In5FeY3 (P-62m); SevenNet-l3i5 (machine-learned potential) (remark: not the ground state); E_form: -0.37 eV/atom
antimony oxybromide (P4/nmm); optB88-vdW; volume: 20.7 Å3/atom
C5H10N2O6 (P21), at 8 gigapascals; M06-2X; theoretical Eg (direct): 9.574 eV
Bi4Ca4K2RbCs (I4mm); SevenNet-l3i5 (machine-learned potential); lowest optical phonon frequency at Γ (imaginary shown as negative): 28.67 cm^-1
Cd2Pd5Ag (I4/mmm); DFT-LDA (remark: doubtful: it includes the strain energy of another functional's geometry); E_form: -0.21 eV/atom
ZnPd2Ba (Pmmn); r2SCAN meta-GGA; mass density: 7.350 g/cm³; mean nearest-neighbour distance: 2.751 angstrom; unit-cell parameter a: 4.390 angstrom; cell parameter along the b axis: 7.102 angstrom; lattice constant c: 6.023 angstrom; average Zn-site bond length (6 nearest neighbors): 2.599 angstrom
barium orthosilicate (P21/m), -2.4% (100) biaxial strain; r2SCAN meta-GGA (remark: doubtful); electron band mass: 1.13 m₀
Tl12Mn (Im-3); DFT (PBEsol); optical reflectance for 589 nm light: 79.02 %; index of refraction at 589 nm: 1.932; extinction coefficient at 589 nm: 5.314; index of refraction at 193 nm: 0.518; extinction coefficient at 193 nm: 1.726
AgNi2Mg6 (P-3m1); DFT (PBEsol); E_form: -0.05 eV/atom
SnAgRhHf (F-43m), cell parameters taken from TiRhAgSn; MS1; density of electronic states g(E) within roughly 0.2 eV on either side of the Fermi level: 0.242 states/eV per atom; avg. Fermi velocity vF: 3.152 10⁵ m/s
Ga8Ni3CoSc4 (Cm); r2SCAN meta-GGA; volume: 15.3 Å3/atom
orthorhombic CaZrO3 (Pnma), +1.6% uniaxial strain along [010]; CAM-B3LYP; onset energy of strong light absorption (abs. coeff. 10/μm): 9.104 eV; optical reflectance for 589 nm light: 8.234 %; index of refraction at 589 nm: 1.805; extinction coefficient at 589 nm: 0.000; index of refraction at 193 nm: 1.981; extinction coefficient at 193 nm: 0.000 [experimental value: unstrained CaZrO3 (orthorhombic perovskite, Pnma): refractive index = 2.06 (at 589 nm, greatest principal value)]
Au8TaHf3 (Immm); r²SCAN+SOC; density of electronic states g(E) within roughly 0.4 eV on either side of the Fermi level: 0.370 states/eV per atom
V3TaHf2C4 (P-3m1), cell parameters taken from Ti2TaV3C4; DFT (PBEsol); density of electronic states g(E) within roughly 0.2 eV on either side of the Fermi level: 0.495 states/eV per atom; spin polarisation of the electronic states near the Fermi level: 12.09 %; largest single-site spin moment (m_max): 0.543 μB
ZnPb3SSe3 (Cm); HSE06 hybrid DFT; mass density: 6.904 g/cm³; mean nearest-neighbour distance: 2.630 angstrom; unit-cell parameter a: 15.81 angstrom; cell parameter along the b axis: 4.187 angstrom; lattice constant c: 7.222 angstrom; cell angle beta (conventional cell): 105.8 °
Au2BeSiTeSe3 (P1); DFT (PBEsol); electron band mass: 0.14 m₀